MACE-MPA-0 (machine-learned potential) predicts that Zr8Cr2FePt (C222) has a bulk modulus B0 of 104 GPa.
DFT-HSE06 predicts that a lithium-on-aluminum substitution in NiAl2O4 (I4_1/amd) (substituted fraction x = 1/8) has a density of electronic states g(E) within roughly 0.4 eV on either side of the Fermi level of 0.071 states/eV per atom, a spin polarization near the Fermi level of -99.98 %, a total spin magnetic moment of the cell of 10 μB and a largest single-site spin moment (m_max) of 2.066 μB.
DFT (LDA) gives a cadmium-on-indium substitution (site 1 of 3) in In3GaAl3N7 (Cm) (substituted fraction x = 1/6) (remark: doubtful: the moment doesn't fit the electron count, so bands are partly filled on this k-mesh) a total spin magnetic moment of the cell of 0.536 μB and a largest single-site spin moment (m_max) of 0.195 μB.
DFT-r2SCAN gives Ge substituting for Al (site 2 of 2) in Ga4Al2BP7 (R3m) (1 in 6) (remark: doubtful: the moment doesn't fit the electron count, so bands are partly filled on this k-mesh) a total spin magnetic moment of the cell of 0.500 μB and a largest single-site spin moment (m_max) of 0.073 μB.